## HfI₄···SiH₃OH reactant complex on the gas-phase pathway to Hf(OSiH₃)I₃ + HI, singlet; second reactant: a molecular model of a lone silanol, in its smallest model; surface modeled: silica
PW6B95-D3(BJ)//ωB97X-D3(BJ) results
remark: not checked against measurements
relative enthalpy at 298 K (vs. separated reactants): -62.1 kJ/mol

## product complex of the gas-phase ligand exchange Ti(N(CH3)2)4 + AlH3 → TiH(N(CH3)2)3 + AlH2(N(CH3)2), spin multiplicity 1
ωB97M-V//ωB97X-D3(BJ) results
remark: not checked against measurements
relative enthalpy at 298 K (vs. separated reactants): -152.6 kJ/mol

## product complex of the gas-phase protolysis IrF6 + HN(CH3)2 → Ir(N(CH3)2)F5 + HF, 2S + 1 = 4
r2SCAN-D4//ωB97X-D3(BJ) results
remark: not checked against measurements; strong spin-orbit coupling is left out
relative enthalpy at 298 K (vs. separated reactants): -157.8 kJ/mol

## product complex of the gas-phase ligand exchange Ni(CH2CHCH2)Cp + Si2H6 → NiHCp + CH2CHCH2SiH2SiH3, spin multiplicity 1
PW6B95-D3(BJ)//ωB97X-D3(BJ) results
remark: not checked against measurements
relative enthalpy at 298 K (vs. separated reactants): -34.7 kJ/mol